AlB2-type CrB2 [P6/mmm] / PBEsol+DMFT / largest lasting magnetic moment of any d shell in the paramagnetic regime 1.055 μ_B / largest unscreened (instantaneous) d-shell local moment 2.145 μ_B
NaRhF6(001) surface [#225], thickness t = 12.5 Å / PBEsol+DMFT / largest lasting magnetic moment of any d shell in the paramagnetic regime 1.691 μ_B / largest unscreened (instantaneous) d-shell local moment 2.044 μ_B
RhCo3Al4 [#123], neutral Co vacancy (site 1 of 2), supercell of 32 atoms / PBEsol+DMFT / largest lasting magnetic moment of any d shell in the paramagnetic regime 0.249 μ_B / largest unscreened (instantaneous) d-shell local moment 1.350 μ_B
La3Co2Ga3 [C2/m] / PBEsol+DMFT / largest lasting magnetic moment of any d shell in the paramagnetic regime 0.127 μ_B / largest unscreened (instantaneous) d-shell local moment 1.419 μ_B / ratio of the quasiparticle effective mass to the band mass 1.154
L12 TaRh3, Rh-site Mo, 1 out of 24 / PBEsol+DMFT / largest lasting magnetic moment of any d shell in the paramagnetic regime 0.203 μ_B / largest unscreened (instantaneous) d-shell local moment 1.737 μ_B
MgPtPd4(010) surface [#65], thickness t = 17.4 Å / PBEsol+DMFT / largest lasting magnetic moment of any d shell in the paramagnetic regime 0.075 μ_B / largest unscreened (instantaneous) d-shell local moment 0.652 μ_B / ratio of the quasiparticle effective mass to the band mass 1.076
rock-salt indium nitride, In-site Pd, with 6.25% palladium / PBEsol+DMFT / largest lasting magnetic moment of any d shell in the paramagnetic regime 0.485 μ_B / largest unscreened (instantaneous) d-shell local moment 1.083 μ_B
TiVInC [#186] / PBEsol+DMFT / largest lasting magnetic moment of any d shell in the paramagnetic regime 0.260 μ_B / largest unscreened (instantaneous) d-shell local moment 1.834 μ_B
MoNi14Ga [#123] / PBEsol+DMFT / largest lasting magnetic moment of any d shell in the paramagnetic regime 0.417 μ_B / largest unscreened (instantaneous) d-shell local moment 1.785 μ_B
Zr2WCr3 [#166] / PBEsol+DMFT / largest lasting magnetic moment of any d shell in the paramagnetic regime 0.211 μ_B / largest unscreened (instantaneous) d-shell local moment 2.071 μ_B / ratio of the quasiparticle effective mass to the band mass 1.221
MgVN2(11-20) surface [#166], thickness t = 8.7 Å / PBEsol+DMFT / largest lasting magnetic moment of any d shell in the paramagnetic regime 0.783 μ_B / largest unscreened (instantaneous) d-shell local moment 1.771 μ_B / ratio of the quasiparticle effective mass to the band mass 1.748
Pd3NiGa4 [R3] / PBEsol+DMFT / largest lasting magnetic moment of any d shell in the paramagnetic regime 0.049 μ_B / largest unscreened (instantaneous) d-shell local moment 0.980 μ_B
zircon-type lutetium orthovanadate [#141] / PBEsol+DMFT / largest lasting magnetic moment of any d shell in the paramagnetic regime 0.020 μ_B / largest unscreened (instantaneous) d-shell local moment 1.477 μ_B
BaSrMnO4 [#107], Mn-site In, 1 out of 4 / PBEsol+DMFT / largest lasting magnetic moment of any d shell in the paramagnetic regime 2.907 μ_B / largest unscreened (instantaneous) d-shell local moment 3.136 μ_B
W2Ir3Co3 [#38], Ir-site Pt (site 1 of 2), 1 out of 12 / PBEsol+DMFT / largest lasting magnetic moment of any d shell in the paramagnetic regime 0.386 μ_B / largest unscreened (instantaneous) d-shell local moment 1.512 μ_B
Hf4Cr2CN5 [#164], neutral Hf-on-Cr antisite, supercell of 48 atoms / PBEsol+DMFT / largest lasting magnetic moment of any d shell in the paramagnetic regime 2.670 μ_B / largest unscreened (instantaneous) d-shell local moment 2.975 μ_B
Ti3FeCoIr [#139] / PBEsol+DMFT / largest lasting magnetic moment of any d shell in the paramagnetic regime 0.802 μ_B / largest unscreened (instantaneous) d-shell local moment 1.766 μ_B / ratio of the quasiparticle effective mass to the band mass 1.968
MnFe2Pd4Ni5 [P4/mmm], Pt substituting for Ni (next to 4 Mn and 8 Ni), 10% Pt / PBEsol+DMFT / largest lasting magnetic moment of any d shell in the paramagnetic regime 3.593 μ_B / largest unscreened (instantaneous) d-shell local moment 3.741 μ_B
FeB2O4 [#15] / PBEsol+DMFT (remark: not the ground state) / largest lasting magnetic moment of any d shell in the paramagnetic regime 3.858 μ_B / largest unscreened (instantaneous) d-shell local moment 3.878 μ_B
Hf2AlB6, thin (10-10)-oriented layer, ~9 Å slab cut parallel to {11-20} of the hexagonal parent structure, with Ti occupying the outermost Hf sites / PBEsol+DMFT / largest lasting magnetic moment of any d shell in the paramagnetic regime 0.198 μ_B / largest unscreened (instantaneous) d-shell local moment 1.582 μ_B / ratio of the quasiparticle effective mass to the band mass 1.109
tetragonal SrCuO2 / PBEsol+DMFT / largest lasting magnetic moment of any d shell in the paramagnetic regime 0.166 μ_B / largest unscreened (instantaneous) d-shell local moment 0.750 μ_B
Fe3Pt(0001) surface [#194], thickness t = 10.6 Å / PBEsol+DMFT / largest lasting magnetic moment of any d shell in the paramagnetic regime 2.674 μ_B / largest unscreened (instantaneous) d-shell local moment 2.858 μ_B
Cu2NiGeO5 [#12] / PBEsol+DMFT / largest lasting magnetic moment of any d shell in the paramagnetic regime 1.884 μ_B / largest unscreened (instantaneous) d-shell local moment 1.915 μ_B
Hf2Fe3Pt [P63/mmc] / PBEsol+DMFT / largest lasting magnetic moment of any d shell in the paramagnetic regime 0.752 μ_B / largest unscreened (instantaneous) d-shell local moment 1.958 μ_B
VSn2(0001) surface [#180], thickness t = 4.9 Å / PBEsol+DMFT / largest lasting magnetic moment of any d shell in the paramagnetic regime 3.181 μ_B / largest unscreened (instantaneous) d-shell local moment 3.424 μ_B
Hf2IrRhCo2Ga2 [#115] / PBEsol+DMFT / largest lasting magnetic moment of any d shell in the paramagnetic regime 0.654 μ_B / largest unscreened (instantaneous) d-shell local moment 1.501 μ_B / ratio of the quasiparticle effective mass to the band mass 1.965
Ta2V2C3 [#2] / PBEsol+DMFT / largest lasting magnetic moment of any d shell in the paramagnetic regime 0.174 μ_B / largest unscreened (instantaneous) d-shell local moment 1.762 μ_B / ratio of the quasiparticle effective mass to the band mass 1.164
barium iron niobate [#123] / PBEsol+DMFT (remark: not the ground state) / largest lasting magnetic moment of any d shell in the paramagnetic regime 4.541 μ_B / largest unscreened (instantaneous) d-shell local moment 4.591 μ_B
Hf3RhCo2 [P4/mmm], Al substituting for Co, 1 in 8 / PBEsol+DMFT / largest lasting magnetic moment of any d shell in the paramagnetic regime 0.599 μ_B / largest unscreened (instantaneous) d-shell local moment 1.519 μ_B
CoNi3(10-10) surface [#166], thickness t = 4.2 Å / PBEsol+DMFT / largest lasting magnetic moment of any d shell in the paramagnetic regime 1.595 μ_B / largest unscreened (instantaneous) d-shell local moment 1.868 μ_B / ratio of the quasiparticle effective mass to the band mass 3.634
Co2Zn2Ga [P4/mbm] / PBEsol+DMFT / largest lasting magnetic moment of any d shell in the paramagnetic regime 0.131 μ_B / largest unscreened (instantaneous) d-shell local moment 1.342 μ_B / ratio of the quasiparticle effective mass to the band mass 1.400
Zr2TiV3N8 [#8] / PBEsol+DMFT / largest lasting magnetic moment of any d shell in the paramagnetic regime 0.345 μ_B / largest unscreened (instantaneous) d-shell local moment 1.668 μ_B / ratio of the quasiparticle effective mass to the band mass 1.280